DFT results

According to DFT (PBEsol), a neutral Co vacancy in PtCoO2 [R-3m] (28-atom cell, from the pure elements) has a formation energy of 2.47 eV.

According to revTPSS, B2 ScAg [Pm-3m] (remark: doubtful: the average over energy may be far from the value at the Fermi level itself, and can even change the other way) has a density of states within about 0.4 eV of the Fermi level of 0.952 states/eV per atom.

As measured, Mg (P63/mmc) has a = 3.209, c = 5.21 Å (298 K) and a density of 1.74 g/cm³ (cast). According to DFT (PBEsol), hcp Mg [P63/mmc] has a lattice constant a of 3.175 Å, a lattice constant c of 5.153 Å, a density of 1.794 g/cm³, a mean distance to the nearest neighbour of 3.162 Å and a shortest distance between two atoms of 3.162 Å.

At the PBE+D3(BJ) level, a substitutional gallium dopant in fcc gold (Ga doping level: 12.5%) (remark: doubtful: the k-mesh, or the interpolation on it, may be too coarse) shows a density of states within about 0.4 eV of the Fermi level of 0.320 states/eV per atom.

In experiments on NiSi2 (Fm-3m), the formation enthalpy is -92.9 kJ/mol (298 K). According to MACE-MPA-0 (machine-learned potential), nickel disilicide [P-3m1] has a formation energy of -0.10 eV per atom.

According to DFT (PBEsol), barium disilicide(11-20) [P6/mmm] (thickness t = 6.1 Å) has a surface energy of 0.61 J/m².

At the DFT (PBE) level, FeCoNi(100) [Imm2] (thickness t = 4.9 Å) shows a density of states within about 0.2 eV of the Fermi level of 1.237 states/eV per atom, a spin polarisation near the Fermi level of -72.22 % and a largest spin moment on one atom of 2.947 μB.

At the PW91 level, LiFeN(11-20) [P6₃mc] (thickness t = 4.4 Å) (remark: doubtful) shows a work function of 3.16 eV.

At the PET-MAD-S 1.6 (machine-learned potential) level, ScTaRu₂(110) [Fm-3m] (thickness t = 8.9 Å) shows a surface energy of 2.51 J/m².

At the SevenNet-0+D3(BJ) (machine-learned potential) level, SiCO₄ [C222₁] shows a bulk modulus of 53 GPa.

According to DFT (PBEsol), Rh₃AgCu₄ [P3m1] has a formation energy of 0.09 eV per atom.

At the DFT (PBEsol) level, Cd₃SSeTe [P3m1] shows a lattice constant a of 4.335 Å and a lattice constant c of 10.67 Å.

At the r2SCAN meta-GGA level, oxygen-site selenium in Hf₃O [R-3c] (1 of 8 replaced) shows a density of states within about 0.4 eV of the Fermi level of 0.465 states/eV per atom.

According to r2SCAN+D3(BJ), a 2D sheet of In₃Ga₃Se₂Te₄ [Cm] (number of layers: 1) (remark: doubtful) has an electron affinity of 3.86 eV.

According to DFT (PBE), L10 NiPd(110) (thickness t = 3.8 Å) has a magnetic moment of 0.59 μB per atom.

At the DFT (PBEsol) level, a (10-10)-oriented film of magnesium oxide (about 12 Å thick, with zinc in place of the outermost magnesium) shows an electron affinity of 3.69 eV.